Within GGA-PBEsol, Cu (copper) in Fm-3m ([100] tensile deformation with full transverse and shear relaxation) (remark: past the first instability in r2SCAN) is found to have a true axial stress σ_t under 10% tensile strain of 11.0 GPa, a true axial stress σ_t under 12.5% tensile strain of 14.0 GPa, a true axial stress σ_t under 15% tensile strain of 16.9 GPa, a true axial stress σ_t under 17.5% tensile strain of 19.5 GPa, a true axial stress σ_t under 20% tensile strain of 21.9 GPa and a true axial stress σ_t under 22.5% tensile strain of 24.0 GPa.
Within RPBE, SiC (carborundum) in P6₃mc (4H structure, tensile strain applied along [0001], other strain components free to relax) is found to have a true axial stress σ_t under 15% tensile strain of 43.0 GPa, a true axial stress σ_t under 16.2% tensile strain of 42.5 GPa and a true axial stress σ_t under 17.5% tensile strain of 41.2 GPa.
NbAl₃ (niobium trialuminide) in I4/mmm (D022 structure, in tension along [110], other stresses relaxed) was studied in GGA-PBEsol, where its true axial stress σ_t under 1% tensile strain equals 2.99 GPa, its true axial stress σ_t under 2.5% tensile strain equals 7.00 GPa, its true axial stress σ_t under 5% tensile strain equals 12.6 GPa, its true axial stress σ_t under 7.5% tensile strain equals 16.9 GPa, its true axial stress σ_t under 10% tensile strain equals 20.3 GPa and its true axial stress σ_t under 12.5% tensile strain equals 22.7 GPa.
An ordered alloy with Be on 1 of 8 Ga sites in GaAs in F-43m (neutral Ga7BeAs8 cell of symmetry F-43m, in tension along [111], other stresses relaxed) was studied in r²SCAN, where its true axial stress σ_t under 13.1% tensile strain equals 12.5 GPa, its true axial stress σ_t under 13.7% tensile strain equals 12.6 GPa, its true axial stress σ_t under 15% tensile strain equals 12.4 GPa and its true axial stress σ_t under 17.5% tensile strain equals 11.9 GPa.